Q: What does LAK give for SrPd2Bi2 in P4/nmm (r2SCAN structure) (remark: without dispersion, so weakly bound layers or chains may lie too far apart)?
A: The ballistic conductance per unit area across the (001) plane is 0.186 ×10¹⁵ S/m², the ballistic conductance per unit area across the (100) plane is 0.450 ×10¹⁵ S/m², the ballistic conductance per unit area across the (110) plane is 0.442 ×10¹⁵ S/m², the ballistic conductance per unit area across the (101) plane is 0.426 ×10¹⁵ S/m² and the ballistic conductance per unit area across the (111) plane is 0.428 ×10¹⁵ S/m².

Task: estimate the DFT-PBEsol result for CsCl-type TiRe (remark: not checked against measurements).
Answer: ballistic conductance per unit area across the (001) plane 1.24 ×10¹⁵ S/m², ballistic conductance per unit area across the (110) plane 1.20 ×10¹⁵ S/m², ballistic conductance per unit area across the (111) plane 1.21 ×10¹⁵ S/m² and average Sharvin conductance per unit area over all plane orientations 1.21 ×10¹⁵ S/m²

Task: estimate the DFT-PBEsol result for orthorhombic LuAu3 in Pmmn (r²SCAN geometry, a < c < b setting).
Answer: ballistic conductance per unit area across the (111) plane 0.532 ×10¹⁵ S/m²

Task: estimate the DFT-PBEsol result for orthorhombic Mg2Cu in Fddd (r2SCAN-relaxed structure, a < b < c).
Answer: ballistic conductance per unit area across the (111) plane 0.596 ×10¹⁵ S/m²

Task: estimate the DFT-PBEsol result for orthorhombic Sc6Pb5 in Ibam (relaxed using the r2SCAN functional, c the shortest axis and b the longest).
Answer: ballistic conductance per unit area across the (111) plane 0.183 ×10¹⁵ S/m²

Q: What does DFT-HSE06 give for tetragonal SrPd2Ge2 in I4/mmm (DFT-r2SCAN optimised crystal structure)?
A: The ballistic conductance per unit area across the (001) plane is 0.633 ×10¹⁵ S/m², the ballistic conductance per unit area across the (100) plane is 0.679 ×10¹⁵ S/m², the ballistic conductance per unit area across the (110) plane is 0.648 ×10¹⁵ S/m², the ballistic conductance per unit area across the (101) plane is 0.684 ×10¹⁵ S/m² and the ballistic conductance per unit area across the (111) plane is 0.662 ×10¹⁵ S/m².

Task: estimate the DFT-r2SCAN result for La3ZrSb5 in P63/mcm (r2SCAN structure) (remark: without dispersion, so weakly bound layers or chains may lie too far apart).
Answer: ballistic conductance per unit area across the (0001) plane 0.295 ×10¹⁵ S/m², ballistic conductance per unit area across the (10-10) plane 0.132 ×10¹⁵ S/m², ballistic conductance per unit area across the (11-20) plane 0.134 ×10¹⁵ S/m² and ballistic conductance per unit area across the (10-11) plane 0.263 ×10¹⁵ S/m²

Task: estimate the DFT-HSE06 result for Pd2As in Cmc21 (r2SCAN structure, axes a < c < b).
Answer: ballistic conductance per unit area across the (001) plane 0.263 ×10¹⁵ S/m², ballistic conductance per unit area across the (100) plane 0.274 ×10¹⁵ S/m², ballistic conductance per unit area across the (010) plane 0.273 ×10¹⁵ S/m², ballistic conductance per unit area across the (110) plane 0.273 ×10¹⁵ S/m², ballistic conductance per unit area across the (101) plane 0.272 ×10¹⁵ S/m² and ballistic conductance per unit area across the (011) plane 0.271 ×10¹⁵ S/m²

Q: What does DFT-PBEsol give for cubic Na3AgIn2 in Fd-3m (DFT-r2SCAN optimised crystal structure)?
A: The ballistic conductance per unit area across the (001) plane is 0.220 ×10¹⁵ S/m², the ballistic conductance per unit area across the (110) plane is 0.223 ×10¹⁵ S/m² and the ballistic conductance per unit area across the (111) plane is 0.213 ×10¹⁵ S/m².

Task: estimate the r2SCAN + spin-orbit coupling result for hexagonal Lu5Ir3 in P63/mcm (DFT-r2SCAN optimised crystal structure).
Answer: ballistic conductance per unit area across the (0001) plane 0.219 ×10¹⁵ S/m², ballistic conductance per unit area across the (10-10) plane 0.200 ×10¹⁵ S/m², ballistic conductance per unit area across the (11-20) plane 0.198 ×10¹⁵ S/m² and ballistic conductance per unit area across the (10-11) plane 0.221 ×10¹⁵ S/m²

Q: What does TASK give for LiBi in P4/mmm (remark: not checked against measurements)?
A: The ballistic conductance per unit area across the (001) plane is 0.397 ×10¹⁵ S/m², the ballistic conductance per unit area across the (100) plane is 0.771 ×10¹⁵ S/m², the ballistic conductance per unit area across the (110) plane is 0.871 ×10¹⁵ S/m², the ballistic conductance per unit area across the (101) plane is 0.701 ×10¹⁵ S/m², the ballistic conductance per unit area across the (111) plane is 0.832 ×10¹⁵ S/m² and the average Sharvin conductance per unit area over all plane orientations is 0.740 ×10¹⁵ S/m².

Task: estimate the r2SCAN + spin-orbit coupling result for orthorhombic BaCuSn2 in Cmcm (relaxed using the r2SCAN functional, c the shortest axis and b the longest).
Answer: ballistic conductance per unit area across the (001) plane 0.428 ×10¹⁵ S/m², ballistic conductance per unit area across the (100) plane 0.394 ×10¹⁵ S/m², ballistic conductance per unit area across the (010) plane 0.199 ×10¹⁵ S/m², ballistic conductance per unit area across the (110) plane 0.394 ×10¹⁵ S/m², ballistic conductance per unit area across the (101) plane 0.386 ×10¹⁵ S/m² and ballistic conductance per unit area across the (011) plane 0.422 ×10¹⁵ S/m²

Q: What does DFT-HSE06 give for Hf2In5 in P4/mbm (r2SCAN structure)?
A: The ballistic conductance per unit area across the (001) plane is 0.537 ×10¹⁵ S/m², the ballistic conductance per unit area across the (100) plane is 0.217 ×10¹⁵ S/m², the ballistic conductance per unit area across the (110) plane is 0.206 ×10¹⁵ S/m², the ballistic conductance per unit area across the (101) plane is 0.519 ×10¹⁵ S/m² and the ballistic conductance per unit area across the (111) plane is 0.503 ×10¹⁵ S/m².

Task: estimate the DFT-HSE06 result for orthorhombic Y3Ru in Pnma (relaxed using the r2SCAN functional, c the shortest axis and b the longest).
Answer: ballistic conductance per unit area across the (111) plane 0.203 ×10¹⁵ S/m²

Q: What does r2SCAN + spin-orbit coupling give for orthorhombic SrNi5P3 in Cmcm (r²SCAN geometry, a < c < b setting)?
A: The ballistic conductance per unit area across the (001) plane is 0.297 ×10¹⁵ S/m², the ballistic conductance per unit area across the (100) plane is 0.418 ×10¹⁵ S/m², the ballistic conductance per unit area across the (010) plane is 0.280 ×10¹⁵ S/m², the ballistic conductance per unit area across the (110) plane is 0.412 ×10¹⁵ S/m², the ballistic conductance per unit area across the (101) plane is 0.421 ×10¹⁵ S/m² and the ballistic conductance per unit area across the (011) plane is 0.307 ×10¹⁵ S/m².

Task: estimate the DFT-r2SCAN result for nickeline (NiAs) (DFT-r2SCAN optimised crystal structure) (remark: the lattice has imaginary phonons at 295 K in one or more functionals).
Answer: ballistic conductance per unit area across the (0001) plane 0.994 ×10¹⁵ S/m², ballistic conductance per unit area across the (10-10) plane 0.856 ×10¹⁵ S/m², ballistic conductance per unit area across the (11-20) plane 0.882 ×10¹⁵ S/m² and ballistic conductance per unit area across the (10-11) plane 0.876 ×10¹⁵ S/m²

Q: What does r2SCAN + spin-orbit coupling give for Cr3Si-type Mo3Sn (remark: not checked against measurements)?
A: The ballistic conductance per unit area across the (001) plane is 0.768 ×10¹⁵ S/m², the ballistic conductance per unit area across the (110) plane is 0.741 ×10¹⁵ S/m², the ballistic conductance per unit area across the (111) plane is 0.739 ×10¹⁵ S/m² and the average Sharvin conductance per unit area over all plane orientations is 0.750 ×10¹⁵ S/m².

Task: estimate the DFT-HSE06 result for Ca7Tl3N2 in Cmmm (r2SCAN structure, axes c < a < b).
Answer: ballistic conductance per unit area across the (111) plane 0.397 ×10¹⁵ S/m²

Q: What does DFT-HSE06 give for hexagonal LiCo6Ge6 in P6/mmm (DFT-r2SCAN optimised crystal structure)?
A: The ballistic conductance per unit area across the (0001) plane is 0.836 ×10¹⁵ S/m², the ballistic conductance per unit area across the (10-10) plane is 0.216 ×10¹⁵ S/m², the ballistic conductance per unit area across the (11-20) plane is 0.218 ×10¹⁵ S/m² and the ballistic conductance per unit area across the (10-11) plane is 0.469 ×10¹⁵ S/m².

Task: estimate the DFT-PBEsol result for orthorhombic La2Zn5Pb in Cmcm (r²SCAN geometry, a < c < b setting).
Answer: ballistic conductance per unit area across the (001) plane 0.272 ×10¹⁵ S/m², ballistic conductance per unit area across the (100) plane 0.348 ×10¹⁵ S/m², ballistic conductance per unit area across the (010) plane 0.221 ×10¹⁵ S/m², ballistic conductance per unit area across the (110) plane 0.343 ×10¹⁵ S/m², ballistic conductance per unit area across the (101) plane 0.336 ×10¹⁵ S/m² and ballistic conductance per unit area across the (011) plane 0.264 ×10¹⁵ S/m²

Q: What does DFT-HSE06 give for La3Ga4Cl in I4/mcm (r2SCAN structure)?
A: The ballistic conductance per unit area across the (001) plane is 0.229 ×10¹⁵ S/m², the ballistic conductance per unit area across the (100) plane is 0.185 ×10¹⁵ S/m², the ballistic conductance per unit area across the (110) plane is 0.177 ×10¹⁵ S/m², the ballistic conductance per unit area across the (101) plane is 0.218 ×10¹⁵ S/m² and the ballistic conductance per unit area across the (111) plane is 0.205 ×10¹⁵ S/m².

Task: estimate the DFT-HSE06 result for orthorhombic AuTlSb in Pna21 (relaxed using the r2SCAN functional, c the shortest axis and b the longest) (remark: without dispersion, so weakly bound layers or chains may lie too far apart).
Answer: ballistic conductance per unit area across the (111) plane 0.102 ×10¹⁵ S/m²

Q: What does DFT-HSE06 give for HfNiP in Pnma (r2SCAN structure, axes b < a < c)?
A: The ballistic conductance per unit area across the (111) plane is 0.319 ×10¹⁵ S/m².

Q: What does DFT-HSE06 give for LaPd2In in P63/mmc (r2SCAN structure)?
A: The ballistic conductance per unit area across the (0001) plane is 0.374 ×10¹⁵ S/m², the ballistic conductance per unit area across the (10-10) plane is 0.605 ×10¹⁵ S/m², the ballistic conductance per unit area across the (11-20) plane is 0.595 ×10¹⁵ S/m² and the ballistic conductance per unit area across the (10-11) plane is 0.580 ×10¹⁵ S/m².